* substitutional W at the Se site in a freestanding 2H-WSe₂ monolayer under a tensile biaxial strain of 4%: dielectric-dependent range-separated hybrid r2SCAN (remark: such values missed their lab check) transition level above valence band (+2/+1) -0.22 eV, transition level below conduction band (+2/+1) 2.18 eV, transition level relative to the vacuum level (+2/+1) -6.07 eV, transition level above valence band (+1/0) 0.63 eV, transition level below conduction band (+1/0) 1.32 eV, transition level relative to the vacuum level (+1/0) -5.21 eV
* the gas-phase ligand exchange SiCl4 + SiH(CH3)3 → SiHCl3 + SiCl(CH3)3: PBE0-D3(BJ)//ωB97X-D3(BJ) (remark: not checked against measurements) reaction enthalpy at 298 K -27.8 kJ/mol
* AlMe2(OiPr) adsorbed on bare Mo(110), coverage 0.89 × 10¹⁴ cm⁻², molecular state: r2SCAN+rVV10 (remark: at best metastable, as a reacted form is lower in r2SCAN+rVV10) net Bader charge on the adsorbate -0.09 e, work function change on adsorption -0.77 eV
* initially clean, siloxane-terminated α-quartz SiO₂(0001) with 1.4 O/nm² replaced by F (2 F per O), reaction O(surface) + F2(g) → 2 F(surface) + 1/2 O2(g), lateral cell area of 1.44 nm²: r2SCAN+rVV10 (remark: not checked against measurements) mean reaction energy (from zero up to this coverage) -4.89 eV